Within r2SCAN ΔSCF on r2SCAN+rVV10 geometries, a surface C atom (bonded to 3 H, and to O of the adsorbate; 0.9 Å above the adsorbate-free surface's top heavy atom) beside reacted O2 (turned into CH3O2 (with CH3 from the slab, on Si)) on α-cristobalite SiO2(101) with 4.9 Si-CH3 per nm² (coverage 0.61 per nm²) (remark: its lab check passed, but had no case like this; other products may be lower) is found to have a core-level C 1s binding energy (from the vacuum level of the adsorbate-free surface, calibrated to one measured line) of 291.53 eV.